cubic scandium(III) oxide, Hf substituting for Sc, 24d site, coordinated by 6 O at 2.12 Å on average, elemental reservoirs | HSE06 (remark: a hybrid suits this metal reservoir poorly; not checked against measurements) | formation energy (E_F = E_g/2) -0.54 eV | favored charge state for the Fermi level at the gap center 1 e | E_f(q = +1, E_F = E_VBM) -3.40 eV
argutite (germanium oxide), Al substituting for Ge, chemical potentials referenced to the elemental phases | r²SCAN with HSE06 band edges (remark: not checked against measurements) | formation energy (E_F = E_g/2) -3.00 eV | favored charge state for the Fermi level at the gap center -1 e
As₂Se₃ (arsenic(III) selenide) (No. 12), O substituting for Se, Wyckoff letter i, multiplicity 4, first shell of 3 As, mean neighbour distance 2.64 Å, atoms exchanged with the pure elements | HSE06 (remark: a lower state may be missing; not checked against measurements) | formation energy (E_F = E_g/2) -0.98 eV | favored charge state for the Fermi level at the gap center 0.00 e | E_f(q = 0, E_F = E_VBM) -0.98 eV | E_f(q = -2, E_F = E_VBM) 0.36 eV
polar orthorhombic hafnium dioxide (No. 29), Ir substituting for Hf, chemical potentials referenced to the elemental phases | rev-vdW-DF2 with HSE06 band edges (remark: not checked against measurements) | formation energy (E_F = E_g/2) 9.77 eV | favored charge state for the Fermi level at the gap center -1 e
rhombohedral bismuth(III) telluride (No. 166), interstitial H atom, chemical potentials referenced to the elemental phases | HSE06 (remark: a lower state may be missing; not checked against measurements) | formation energy (E_F = E_g/2) 0.93 eV | favored charge state for the Fermi level at the gap center 1 e | E_f(q = +1, E_F = E_VBM) 0.51 eV | E_f(q = -1, E_F = E_VBM) 1.72 eV
4H-carborundum, Y substituting for C, Wyckoff site 2a, coordination number 4 with Si ligands, mean distance 1.89 Å, each chemical potential equal to the energy per atom of the pure element | rev-vdW-DF2 with HSE06 band edges (remark: not converged with the cell's size; not checked against measurements) | formation energy (E_F = E_g/2) 9.10 eV | favored charge state for the Fermi level at the gap center 2 e
B-tantalum(V) oxide, Zr substituting for Ta, chemical potentials referenced to the elemental phases | rev-vdW-DF2 with HSE06 band edges (remark: not checked against measurements) | formation energy (E_F = E_g/2) -0.28 eV | favored charge state for the Fermi level at the gap center -1 e
α-antimony tritelluride, interstitial Al atom, chemical potentials referenced to the elemental phases | r²SCAN+rVV10 with HSE06 band edges (remark: an unsure finite-size correction; a lower state may be missing; not checked against measurements) | formation energy (E_F = E_g/2) 0.36 eV | favored charge state for the Fermi level at the gap center 1 e
GeSi3 (P-4m2), Cu on Ge's site, an ordered alloy, with the pure elements as reservoirs | rev-vdW-DF2 with HSE06 band edges (remark: not checked against measurements) | formation energy (E_F = E_g/2) 1.91 eV | favored charge state for the Fermi level at the gap center -1 e
zincblende boron monophosphide (No. 216), Ta substituting for B, chemical potentials referenced to the elemental phases | HSE06 (remark: a hybrid suits this metal reservoir poorly; not checked against measurements) | formation energy (E_F = E_g/2) 5.82 eV | favored charge state for the Fermi level at the gap center 0.00 e | E_f(q = +2, E_F = E_VBM) 4.55 eV | E_f(q = +1, E_F = E_VBM) 5.13 eV | E_f(q = 0, E_F = E_VBM) 5.82 eV
GaAs (gallium(III) arsenide), Re substituting for Ga, chemical potentials referenced to the elemental phases | HSE06 (remark: a hybrid suits this metal reservoir poorly; not checked against measurements) | formation energy (E_F = E_g/2) 3.19 eV | favored charge state for the Fermi level at the gap center 0.00 e | E_f(q = +1, E_F = E_VBM) 2.94 eV | E_f(q = 0, E_F = E_VBM) 3.19 eV
BN (boron nitride) (No. 216), Ru substituting for B, chemical potentials referenced to the elemental phases | rev-vdW-DF2 with HSE06 band edges (remark: not converged with the cell's size; not checked against measurements) | formation energy (E_F = E_g/2) 10.66 eV | favored charge state for the Fermi level at the gap center 1 e